HSE06 on r²SCAN geometries gives tin-doped α-Ga2O3 (R-3c), 3.12% Ga-site substitution, 1.3×10²¹ cm⁻³ (neutral dopants in a periodic supercell, undoped r2SCAN lattice parameters, without SOC) (remark: not checked against measurements) a number of free electrons per dopant atom of 1 and a calculated band gap of the pristine host of 4.616 eV.
LAK on r²SCAN geometries gives MgZnO2 (Pmc21) with Si on 3.12% of the Mg sites (6.6×10²⁰ cm⁻³) (ordered alloy, periodic array of neutral dopants, at the undoped r2SCAN lattice, no spin-orbit coupling) (remark: not checked against measurements) a number of free electrons per dopant atom of 2.
LAK on r²SCAN geometries gives As-substituted ZnO (P63mc, Zn-site dopant fraction 2.78%, dopant concentration 1.2×10²¹ cm⁻³) (periodic array of neutral dopants, undoped r2SCAN lattice, site symmetry m, no SOC) (remark: not checked against measurements; another form is close in energy, and other methods may prefer it; one dopant per cell can't show mixed charge states) a number of free electrons per dopant atom of 1.
r²SCAN gives GaSb (F-43m) with Te on 3.12% of the Sb sites (5.5×10²⁰ cm⁻³) (periodic array of neutral dopants, at the undoped r2SCAN+rVV10 lattice, no spin-orbit coupling) (remark: not checked against measurements) a number of free electrons per dopant atom of 1.
r²SCAN gives the F-43m ZnSe host with bromine incorporated at 1.56% of the selenium lattice positions (3.4×10²⁰ cm⁻³) (neutral dopants in a periodic supercell, undoped r2SCAN lattice parameters, without SOC) (remark: not checked against measurements) a number of free electrons per dopant atom of 1.
TASK on r²SCAN+rVV10 geometries gives iodine-doped 2H-WS2 (P63/mmc) at a doping concentration of 2.3×10²¹ cm⁻³ (6.25% of S sites) (layered bulk, neutral dopants in a periodic supercell, undoped r2SCAN+rVV10 lattice parameters, without SOC) (remark: not checked against measurements; one dopant per cell can't show mixed charge states) a number of free electrons per dopant atom of 1.
HSE06 on r²SCAN geometries predicts that wurtzite CdSe (P63mc) with Al on 6.25% of the Cd sites (1.1×10²¹ cm⁻³) (periodic array of neutral dopants, at the undoped r2SCAN+rVV10 lattice, no spin-orbit coupling) (remark: not checked against measurements) has a number of free electrons per dopant atom of 1 and a calculated band gap of the pristine host of 1.565 eV.
LAK on r²SCAN geometries gives Zn2SnO4 (P4122) with In on 6.25% of the Zn sites (1.5×10²¹ cm⁻³) (periodic array of neutral dopants, site beside 6 O, at the undoped r2SCAN lattice, site symmetry 2, no spin-orbit coupling) (remark: not checked against measurements; another form is close in energy, and other methods may prefer it) a number of free electrons per dopant atom of 1.
TASK on r²SCAN geometries gives AlSb (space group F-43m) doped with S to 1.1×10²¹ cm⁻³ (6.25% substitution of Sb) (periodic dopant array, charge state q = 0, cell fixed to the undoped r2SCAN+rVV10 lattice, no SOC) (remark: not checked against measurements; one dopant per cell can't show mixed charge states; dopant states pin the Fermi level, so the carrier count is an estimate) a number of free electrons per dopant atom of 0.89.
LAK on r²SCAN geometries gives MgZnO2 (Pmc2₁) with Cl replacing 1.56% of the O atoms, a dopant density of 6.6×10²⁰ cm⁻³ (ordered alloy, periodic array of neutral dopants, site beside 2 Mg and 2 Zn, at the undoped r2SCAN lattice, site symmetry m, no spin-orbit coupling) (remark: not checked against measurements; another form is close in energy, and other methods may prefer it) a number of free electrons per dopant atom of 1.
HSE06 on r²SCAN geometries gives InGaZnO4 (R3m) with Tl on 11.1% of the Zn sites (1.4×10²¹ cm⁻³) (crystal with Ga and Zn in separate layers, periodic array of neutral dopants, at the undoped r2SCAN lattice, no spin-orbit coupling) (remark: not checked against measurements; one dopant per cell can't show mixed charge states) a number of free electrons per dopant atom of 1.
LAK on r²SCAN geometries predicts that GaAlAs2 (P-4m2) doped with selenium to 3.4×10²⁰ cm⁻³ (1.56% of the arsenic sites) (ordered alloy, periodically repeated neutral dopants, lattice constants fixed at the undoped r2SCAN values, no SOC) (remark: not checked against measurements) has a number of free electrons per dopant atom of 1.
TASK on r²SCAN geometries gives Si3Ge (P-4m2) doped with tellurium to 3.8×10²⁰ cm⁻³ (3.12% of the germanium sites) (ordered alloy, periodically repeated neutral dopants, lattice constants fixed at the undoped r2SCAN values, no SOC) (remark: not checked against measurements) a number of free electrons per dopant atom of 2.
r²SCAN predicts that niobium-doped α-Ga2O3 (R-3c), 3.12% Ga-site substitution, 1.3×10²¹ cm⁻³ (neutral dopants in a periodic supercell, undoped r2SCAN lattice parameters, without SOC) (remark: not checked against measurements; one dopant per cell can't show mixed charge states; dopant states pin the Fermi level, so the carrier count is an estimate) has a number of free electrons per dopant atom of 0.12.
r²SCAN gives InSb (F-43m) with Ge on 3.12% of the In sites (4.5×10²⁰ cm⁻³) (periodic array of neutral dopants, at the undoped r2SCAN+rVV10 lattice, no spin-orbit coupling) (remark: not checked against measurements) a number of free electrons per dopant atom of 1.
LAK on r²SCAN geometries predicts that ZnSe (F-43m) with Cl on 6.25% of the Se sites (1.4×10²¹ cm⁻³) (periodic array of neutral dopants, at the undoped r2SCAN lattice, no spin-orbit coupling) (remark: not checked against measurements) has a number of free electrons per dopant atom of 1.